DFT results

1. Rb7Br9 [P2/m]: r2SCAN+rVV10 ΔH<sub>f</sub> -1.74 eV atom⁻¹
2. PbMg<sub>2</sub>I<sub>6</sub> [No. 162]: HSE06+D3 ΔH<sub>f</sub> -0.98 eV atom⁻¹
3. La<sub>2</sub>Pd<sub>2</sub>Pb [No. 127]: GGA-PBE ΔH<sub>f</sub> -0.83 eV atom⁻¹
4. CaPbCl4 [I41/amd]: r2SCAN+rVV10 ΔH<sub>f</sub> -2.10 eV atom⁻¹
5. Li<sub>3</sub>Ni<sub>2</sub>TaO<sub>6</sub> [No. 70]: r2SCAN+U ΔH<sub>f</sub> -2.25 eV atom⁻¹
6. HfZr<sub>5</sub>Ir<sub>3</sub> [No. 69]: r²SCAN ΔH<sub>f</sub> -0.73 eV atom⁻¹
7. Li<sub>4</sub>BiSe<sub>2</sub>I<sub>3</sub> [No. 160]: r2SCAN+D4 ΔH<sub>f</sub> -1.14 eV atom⁻¹
8. HoCo2Si2 [I4/mmm, no. 139]: GGA-PBE ΔH<sub>f</sub> -0.83 eV atom⁻¹
9. BiB<sub>2</sub>O<sub>3</sub>F<sub>3</sub> [No. 146]: HSE06 ΔH<sub>f</sub> -2.40 eV atom⁻¹
10. Li2Fe2(SO4)2F3 [P1]: r2SCAN+U ΔH<sub>f</sub> -2.04 eV atom⁻¹
11. MnGeO<sub>4</sub> [No. 109]: r2SCAN+U ΔH<sub>f</sub> -1.88 eV atom⁻¹
12. VO (vanadium(II) oxide) [No. 156]: r2SCAN+U ΔH<sub>f</sub> -2.06 eV atom⁻¹ [observed: VO (face-centred cubic, Fm-3m): formation enthalpy = -431.8 kJ/mol (298 K)]
13. Co<sub>2</sub>ZnIn<sub>5</sub> [No. 58]: r²SCAN ΔH<sub>f</sub> -0.03 eV atom⁻¹
14. Li<sub>6</sub>Mg<sub>4</sub>O<sub>7</sub> [No. 166]: r²SCAN ΔH<sub>f</sub> -2.42 eV atom⁻¹
15. Mn<sub>4</sub>O<sub>7</sub> [No. 2]: r2SCAN+U ΔH<sub>f</sub> -1.88 eV atom⁻¹
16. Gd<sub>3</sub>Pd<sub>6</sub>Si<sub>4</sub> [No. 65]: r²SCAN ΔH<sub>f</sub> -0.92 eV atom⁻¹
17. Li8Sb2O9 [P-1]: r²SCAN ΔH<sub>f</sub> -2.02 eV atom⁻¹
18. KBiS<sub>2</sub> (potassium bismuth disulfide) [No. 227]: GGA-PBE ΔH<sub>f</sub> -0.79 eV atom⁻¹
19. ZrBeP [No. 194], treated as non-magnetic: r²SCAN ΔH<sub>f</sub> -0.89 eV atom⁻¹
20. CaMg<sub>2</sub>Pt [No. 62]: r²SCAN ΔH<sub>f</sub> -0.68 eV atom⁻¹
21. In<sub>2</sub>SnTeBr<sub>2</sub> [No. 65]: r2SCAN+rVV10 ΔH<sub>f</sub> -0.56 eV atom⁻¹
22. Li<sub>4</sub>SiS<sub>4</sub> (lithium orthothiosilicate) [No. 137]: r²SCAN ΔH<sub>f</sub> -1.34 eV atom⁻¹
23. K3GdCu2S4 [R-3m]: r²SCAN ΔH<sub>f</sub> -1.36 eV atom⁻¹
24. Ta3Fe5B2 [P4/mbm], no spin: GGA-PBE ΔH<sub>f</sub> -0.45 eV atom⁻¹
25. Ba<sub>2</sub>CuTcO<sub>5</sub> [No. 47]: r²SCAN ΔH<sub>f</sub> -2.13 eV atom⁻¹
26. PaO<sub>2</sub>F [No. 225]: r²SCAN ΔH<sub>f</sub> -3.73 eV atom⁻¹
27. Ge<sub>2</sub>SbTe<sub>2</sub> [No. 160]: vdW-DF3-opt2 ΔH<sub>f</sub> -0.07 eV atom⁻¹
28. SrIBr (strontium bromoiodide) [No. 14]: r2SCAN+rVV10 ΔH<sub>f</sub> -2.16 eV atom⁻¹
29. LiHCl<sub>2</sub> [No. 113]: optB86b-vdW ΔH<sub>f</sub> -1.27 eV atom⁻¹
30. CoZnGa<sub>2</sub> [No. 102]: GGA-PBE ΔH<sub>f</sub> -0.20 eV atom⁻¹
31. LuVB4 [P6/mmm, no. 191]: r²SCAN ΔH<sub>f</sub> -0.80 eV atom⁻¹
32. CuBS2 [Pca21]: r2SCANh ΔH<sub>f</sub> -0.48 eV atom⁻¹